glassy Si3N4, reaction Si-N + H2 → Si-H + H-N of one molecule with one Si-N bond, at one 1.74 Å bond picked as typical, with the attacked Si bonded to 4 N, and the leaving N to 3 Si at angles of 109° and 130° to the bond by rev-vdW-DF2 on r2SCAN+rVV10 geometries (remark: not checked against measurements; a learned potential made the glass) → energy of the molecule beside the bond before it reacts (relative to the free gas and the empty glass) 0.70 eV
zinc blende InAs (space group F-43m), vanadium incorporated on the In sublattice by HSE06 (remark: this method missed its lab check) → only stable charge 0.00 e
NbSi2 (space group P6222), Al incorporated on the Si sublattice (Al(Si)) by r2SCAN → relaxation volume (243-site supercell) 3.0 Å³, distance from the defect atom to the nearest Si atom 2.57 Å, Bader charge of the Al defect atom 1.25 e
F atom loss from gaseous TaHF2 to form TaHF by CCSD(T)//ωB97X-D3(BJ) (remark: not checked against measurements; a ground state's spin is unsure) → bond dissociation energy at 0 K 6.94 eV
one H2 molecule on free-standing graphene with a divacancy whose 4 rim atoms are replaced by O, at the transition state for passing through by r2SCAN+rVV10 → distance of its centre of mass from the sheet's mid-plane 0.00 Å, lateral distance of its centre of mass from the defect's centre 0.00 Å, acute angle between the molecule's axis and the sheet's normal 9 degrees, Bader charge of the molecule 0.03 e, shortest distance from the molecule's H to the sheet's O 2.02 Å, H-H bond length in the molecule 0.719 Å
H_i in a-In-Ga-Zn-O (In:Ga:Zn = 1:1:4), charge -1, with H bonded to Zn at 1.63 Å, Zn at 1.98 Å, and 2.72 Å from the nearest O by r2SCAN (remark: a learned potential made the glass; this method's wavenumbers just missed their lab check) → highest harmonic wavenumber of H 1489 cm-1, Bader charge of H -0.45 e
gaseous SnCl(OEt), name: chloro(ethoxo)tin by ωB97X-D3(BJ) → Hirshfeld charge on the Sn atom 0.51 e, Hirshfeld charge on the Cl atom -0.26 e, Hirshfeld charge on the ethoxo ligand -0.26 e
dissociative electron attachment to gas-phase SeOF yielding SeF⁻ + O by B2GP-PLYP-D3(BJ)//ωB97X-D3(BJ) (remark: not checked against measurements) → thermochemical threshold energy at 0 K 2.11 eV
reaction RhF(CO)3(g) → RhF(CO)2(g) + CO(g) by B2GP-PLYP-D3(BJ)//ωB97X-D3(BJ) (remark: not checked against measurements) → bond dissociation energy at 0 K 1.31 eV
dissociation step *CHC → *CH + *C on the (110) facet of CoAl terminated by both Al and Co by r2SCAN+rVV10//rev-vdW-DF2 (remark: the same calculation in rev-vdW-DF2 missed its lab check; the slab's lower magnetic state isn't used) → activation barrier from the adsorbed reactant 1.52 eV
Ni5Al3 (space group Cmmm), 0.2 at.% excess Al, with the a axis shorter than b by RPBE + transition-state theory with r2SCAN vibrations (remark: the same calculation in r2SCAN missed its lab check on diffusion in compounds; a lower path may exist) → Arrhenius activation energy at 300 °C of the net-transport (not tracer) diffusivity of Ni (along c) 2.46 eV, log10 of the net-transport (not tracer) diffusivity of Ni in cm²/s at 100 °C (along c) -35.1, log10 of the net-transport (not tracer) diffusivity of Ni in cm²/s at 300 °C (along c) -23.5, log10 of the net-transport (not tracer) diffusivity of Ni in cm²/s at 400 °C (along c) -20.3
gas-phase ligand exchange Al(CH3)2Cl + AlCl3 → Al(CH3)Cl2 + Al(CH3)Cl2 by PW6B95-D3(BJ)//ωB97X-D3(BJ) (remark: not checked against measurements) → reaction enthalpy at 298 K -18.8 kJ/mol